| crystal | space group | theory | remark | K/G | longitudinal speed of sound [km s⁻¹] | transverse sound velocity [km s⁻¹] | vm [km s⁻¹] | θD [K] | κL,min [W/m-K] |
|---|---|---|---|---|---|---|---|---|---|
| Al2Pd2NiMnTi2 | P-4m2, no. 115 | r²SCAN | metallic, and in good metals electrons carry most of the heat | 2.30 | 6.29 | 3.30 | 3.69 | 460 | 1.3 |
| CaTa2O6 | C2/m | r²SCAN | - | 1.91 | 5.24 | 2.91 | 3.24 | 403 | 1.1 |
| AuV2N | R-3m, no. 166 | r²SCAN | metallic, and in good metals electrons carry most of the heat | 1.93 | 5.61 | 3.10 | 3.46 | 445 | 1.2 |
| HoHP4O12 | P21/c, no. 14 | r²SCAN | - | 1.23 | 4.80 | 3.00 | 3.30 | 421 | 1.1 |
| Zr2MgN3 | Pnma, no. 62 | r²SCAN | metallic, and in good metals electrons carry most of the heat | 1.37 | 8.73 | 5.31 | 5.86 | 772 | 2.1 |
| PdNi3V2 | Pmm2, no. 25 | r²SCAN | metallic, and in good metals electrons carry most of the heat | 2.98 | 5.89 | 2.84 | 3.19 | 416 | 1.2 |
| perovskite MgKH3 | - | r²SCAN | - | 1.07 | 6.96 | 4.49 | 4.93 | 628 | 1.6 |
| Pt5NiSe12 | C2/m, no. 12 | r2SCAN+rVV10 | - | 1.75 | 3.05 | 1.74 | 1.93 | 207 | 0.47 |
| Cu2Y2Se | R-3m, no. 166 | r²SCAN | metallic, and in good metals electrons carry most of the heat | 3.19 | 4.34 | 2.04 | 2.30 | 247 | 0.61 |
| FeNb3P6O24 | R3, no. 146 | r2SCAN+U | - | 1.62 | 6.27 | 3.65 | 4.05 | 499 | 1.3 |
| Cu2GeTe2S | Imm2, no. 44 | r²SCAN | metallic, and in good metals electrons carry most of the heat | 2.35 | 4.11 | 2.14 | 2.40 | 248 | 0.57 |
| SrGe3Se4 | Pm, no. 6 | r2SCAN+rVV10 | - | 1.64 | 3.64 | 2.11 | 2.34 | 240 | 0.52 |
| Ni4V3As4 | Pm, no. 6 | r²SCAN | metallic, and in good metals electrons carry most of the heat | 1.92 | 5.62 | 3.12 | 3.47 | 429 | 1.1 |
| Sc6SiP2Se3 | C2/m | r²SCAN | metallic, and in good metals electrons carry most of the heat | 1.47 | 6.43 | 3.84 | 4.25 | 467 | 1.1 |
| C3H6N2O4 | P21/c | r2SCAN+rVV10 | - | 1.94 | 3.83 | 2.12 | 2.36 | 342 | 1.1 |
| AuPdLa4 | P4/mcc, no. 124 | r²SCAN | metallic, and in good metals electrons carry most of the heat | 3.46 | 2.95 | 1.35 | 1.52 | 145 | 0.32 |